Simulation summary

1. rhombohedral LaAlO3 (space group R-3c), Mo on Al's site: hybrid DFT (HSE06) minimum Mo–O interatomic distance in charge state 0 2.03 angstrom, magnitude of the Mo displacement from its lattice site for defect charge 0 0.00 angstrom, minimum Mo–O interatomic distance in charge state -1 2.07 angstrom, magnitude of the Mo displacement from its lattice site for defect charge -1 0.00 angstrom
2. SiClI2/HfSi(210) (Si termination, lattice parameters b < c < a): RPBE//rev-vdW-DF2 (remark: the same calculation in rev-vdW-DF2 missed its lab check; some starts fell apart, so it may be short-lived) E_form using HCl, SiH4, HI and H2 gases as references -3.16 eV
3. amorphous mixed oxide of indium, gallium and zinc in the atomic proportions 1:1:2, Zn atom (bonded to 4 O at 1.91 to 2.03 Å), sample 7, generated by quenching, no defect introduced: DFT (r2SCAN) (remark: such values missed their lab check; a learned potential made the glass) ⁶⁷Zn quadrupole coupling constant (C_Q) 34.9 MHz, asymmetry parameter of the nuclear quadrupole interaction 0.40
4. GaAs(110) surface with each top-layer Ga capped by one OH and each top-layer As by one H, band of the torsion of OH bonded to Ga (mixed with the skeletal bend at Mo bonded to Cl and three O; the 3rd highest in wavenumber of 3 such; one mode per cell) at the reacting site after the step O-H* + MoO2Cl2 → O-MoO2Cl* + HCl, 1.4 nm² supercell: DFT-PBEsol (remark: the product may have lower forms; less sure, as it couples to atoms that were held) harmonic frequency 380 cm^-1
5. Cl-Si(111) surface, reaction GeH2(g) + Cl* → GeH2Cl* (insertion in a surface bond) at a surface Si atom, 1.15 nm² surface cell: HSE06-D3(BJ)//r²SCAN+rVV10 with a ωB97M-V cluster correction (remark: not checked against measurements; the saddle covers only part of the step; the saddle may be that of another motion) reaction barrier with respect to the adsorbed initial state 0.34 eV, transition state energy ETS referenced to the non-interacting reactants 0.05 eV, reverse barrier height 1.63 eV, maximum cumulative rise in energy from any state to a later one on the reaction profile, net of any dips 0.34 eV
6. bixbyite In2O3 (space group #206), Si atom occupying an O lattice site, charge state +4, off-site Si (interstitial–vacancy-like), free-carrier scattering neglected, defect concentration 1×10²⁰ cm⁻³: r²SCAN + T-matrix and Boltzmann transport (remark: this method missed its lab check on dopants that give free carriers; the defect's scattering is probably a little low) relative reduction in κph (300 K) 52 %, increase in thermal resistivity at 300 K 82 m K/kW
7. Ga dangling bond (backed by three N) with added NH2 near the interface of HfO2 on GaN(0001), interface 1 (HfO2 on Ga-polar GaN(0001)), 0.7 Å into the GaN: HISS (remark: one site in one model; shallow levels aren't counted; a lower structure may be missing; the passivant also bonds to other atoms; its depth differs with its charge) q(EF = E_VBM), GaN 2 e, stable charge state for the Fermi level at the GaN conduction band minimum 0.00 e
8. amorphous mixed oxide of indium, gallium and zinc in the atomic proportions 1:4:1, Ga atom (bonded to 4 O at 1.81 to 1.90 Å) (the 2nd highest in coupling of 3 such), sample 6, generated by quenching, no defect introduced: DFT (r2SCAN) (remark: such values missed their lab check; a learned potential made the glass; the sign means little, as η is near 1) C_Q(⁷¹Ga) 13.9 MHz, asymmetry parameter of the nuclear quadrupole interaction 0.92
9. CH3OH* → CH3O* + H* on Ru(0001) precovered with 11.8 O/nm², 1.02 nm² surface supercell: rev-vdW-DF2 O–H distance in the transition state, breaking bond 1.54 angstrom, imaginary frequency of the transition state (magnitude, rigid slab) 910 cm^-1, Bader charge on the adsorbate in the transition state (net) -0.25 e, ZPE correction to the forward barrier -0.23 eV
10. BCl3 adsorbed on bare amorphous Al2O3, coverage 0.90 per nm², intact: r²SCAN+rVV10 (remark: one small patch, and a learned potential made the glass; at best metastable, as a reacted form is lower in r2SCAN+rVV10; a bond of the surface opens) E_def,surf 1.33 eV, adsorbate deformation energy 2.03 eV, adsorbate-surface interaction energy E_int at the adsorbed geometry -5.47 eV, non-local dispersion part of the adsorption energy -0.29 eV, ΔZPE of adsorption 0.03 eV, highest harmonic wavenumber of the adsorbate 1048 cm^-1
11. pristine Cu(100), O atom (bonded to H and C, and to Cu of the surface; donating an H bond to O) of intact adsorbed hexafluoroacetylacetone (enol), adsorbate coverage of 0.99 per nm²: r²SCAN ΔSCF on r²SCAN+rVV10 geometries (remark: its lab check passed, but had no case like this) BE(O 1s) relative to the Fermi edge with single-line experimental calibration 532.45 eV
12. HfB2 (space group #191), interstitial F, lowest-energy site, F coordinated by 3 Hf and 8 B, relative to gas-phase F2: PBEsol on rescaled r²SCAN geometries (remark: not checked against measurements) dissolution energy neglecting zero-point vibrations 3.30 eV, impurity solution energy after r2SCAN zero-point correction 3.36 eV
13. reaction MoH2Cp2* → MoH2(Cp)* + (Cp)* on Mo(321) precovered with 6.6 CO per nm², 1.67 nm² surface supercell: harmonic transition-state theory on RPBE//rev-vdW-DF2 (remark: an adsorbate's ring lies on the surface, and has nearly left its metal; the barrier may be too high, as the path starts above the reactants' lowest state; may be too fast, as any rise to the separated fragments isn't counted) decadic logarithm of the forward rate coefficient in s⁻¹ at 200 °C 4.8, decadic logarithm of the forward rate coefficient in s⁻¹ at 300 °C 6.2, decadic logarithm of the forward rate coefficient in s⁻¹ at 400 °C 7.2
14. amorphous Si3N4 with F and NH surface densities of 4.3 and 4.3 nm⁻², respectively, etch step (*N)2(*NH)SiF + COF2(g) → (*N)2SiF2 + *NH(COF) (COF2 breaking the Si-N back bond (to *NH)), site: Si, initial bonds: F 1.59 Å, N 1.69 Å, N 1.80 Å, N 1.84 Å, bond broken: 1.69 Å, cell area: 1.16 nm²: rev-vdW-DF2//r²SCAN+rVV10 (remark: not checked against measurements; one patch of a glass that a learned potential made; one site of one small amorphous model; the surface is metastable, as it has a lower form) reactant adsorption energy (negative if bound) -0.35 eV
15. BaSnO3 (space group #221), cubic perovskite, uniaxial tension along [100], lateral stresses relaxed: DFT (r2SCAN) (remark: past the first instability in r2SCAN) lowest phonon frequency at 7.5% tensile strain (small-supercell wavevectors, translational modes excluded, negative if imaginary) -2.24 THz, lowest phonon frequency at 10% tensile strain (small-supercell wavevectors, translational modes excluded, negative if imaginary) -4.02 THz, lowest phonon frequency at 17.5% tensile strain (small-supercell wavevectors, translational modes excluded, negative if imaginary) -8.08 THz
16. the gas-phase protolysis W(OH)Cl4 + H2O → W(OH)2Cl3 + HCl: ωB97X-D3(BJ) S(TS) − S(separated reactants) at 298 K and 1 bar on the doublet spin surface -157.8 J/(mol K), zero-point energy correction to the activation enthalpy from separated reactants (doublet pathway) -2.8 kJ/mol
17. Hf0.5Zr0.5O2 in the polar orthorhombic phase (space group Pca2_1, No. 29) with uncompensated V_O on 1.56% of O sites, (111) film, 0% biaxial strain, Hf16Zr16O63 SQS cell, homogeneous polarization switching via Pbcm with O crossing the cation planes: DFT (r2SCAN) (remark: not checked against measurements) ferroelectric switching energy barrier 156.9 meV per formula unit, ΔE(reversed − initial), same dopant site occupancy -0.1 meV per formula unit, spontaneous polarisation along c, taken as half the switched charge 67.9 μC cm⁻²
18. amorphous In-Ga-Zn oxide (In:Ga:Zn = 4:1:1), O atom (neighbours Ga at 1.91 Å (which has 3 O), Zn at 2.06 Å (4 O), In at 2.11 Å (5 O), In at 2.34 Å (6 O); 3.21 Å from the defect) at interstitial H (charge -1; as H on metal; nearest metals Ga at 1.6 Å, Zn at 1.8 Å, In at 2.5 Å, Zn at 2.7 Å and Ga at 3.1 Å): DFT (r2SCAN) (remark: such values missed their lab check; a learned potential made the glass; usually not the lowest form at this charge; includes a lasting rearrangement of the glass) C_Q (e²qQ/h) of ¹⁷O 2.58 MHz, asymmetry parameter of the nuclear quadrupole interaction 0.77
19. hydroxylated m-HfO2(-111) slab carrying 2.3 terminal OH and 2.3 bridging OH groups per square nanometre, reaction O-H* + O-WF5* → (O)2WF4* + HF (later ligand exchange; following O-H* + WF6 → O-WF5* + HF; the grafted W is bonded to two O of the surface), 1.31 nm² surface cell: HSE06-D3(BJ)//r²SCAN+rVV10 calculated electronic gap of the thin slab model with its surface states prior to the reaction step 4.94 eV, energy of the slab's highest occupied state with respect to vacuum prior to reaction -8.60 eV, lowest unoccupied eigenvalue of the slab prior to the step (E_vac = 0) -3.66 eV, calculated E_gap (thin slab, incl. surface states, TS) 3.79 eV, calculated post-reaction bandgap of the thin slab with surface states included and any volatile product desorbed 3.58 eV, highest occupied level of the slab relative to the vacuum level after the reaction and removal of any gaseous product -7.89 eV
20. amorphous In-Ga-Zn oxide (In:Ga:Zn = 2:3:1), In atom (bonded to 6 O; 3.97 Å from the defect) at interstitial H (charge -1; as a hydroxyl; nearest metals Zn at 2.3 Å, Zn at 2.4 Å, Ga at 2.5 Å, Ga at 2.6 Å and Zn at 2.7 Å): LAK on r²SCAN geometries (remark: such values missed their lab check, which had only other elements; a learned potential made the glass; metals trap two of the electrons, and in HSE06 such forms are almost never as stable as charge +1) nuclear quadrupole interaction constant C_Q(¹¹⁵In) -231 MHz
21. amorphous In-Zn oxide (In:Zn = 5:1), Zn atom (bonded to 4 O; 2.36 Å from the defect) at two interstitial H from a split H2 (charge 0; as one H on metal and a hydroxyl; the metals nearest to either H are In at 1.8 Å, Zn at 2.3 Å, Zn at 2.4 Å, In at 2.8 Å and In at 2.8 Å): DFT (r2SCAN) (remark: not checked against measurements; a learned potential made the glass; with the core hole its sign may differ) initial-state contribution to the Zn 1s binding energy shift from the average over Zn atoms in the defect-free film 0.22 eV, initial-state Zn 1s core-level binding energy shift relative to the same atom in the defect-free structure 0.04 eV
22. diamond-cubic Ge (space group #227), N at a substitutional site neighboring interstitial O, at the measured lattice, charge +1, Cs symmetry, local vibrational mode: the highest of 5, an asymmetric Ge-O-Ge stretch: DFT (r2SCAN) harmonic vibrational frequency 850 cm^-1, harmonic frequency calculated in the 64-atom host supercell with one k-point 856 cm^-1, harmonic vibrational frequency with ¹⁸O substituted for ¹⁶O at the defect O atom 806 cm^-1
23. reaction HfCp(NH)Cl2* → HfCpCl2* + NH* on Hf/N-terminated HfN(100): rev-vdW-DF2 (remark: this method missed its lab check) activation energy from the adsorbed reactant 1.56 eV
24. Sn on W's site in amorphous Ni55W45, mean over sites: DFT (r2SCAN) (remark: this method missed its lab check; a learned potential made the glass; only 1 site gave a value; sites were chosen for an easy hop of the host's atom) vacancy-assisted diffusion activation energy measured from the W self-diffusion value (difference of migration barriers, less the binding to the vacancy) -1.44 eV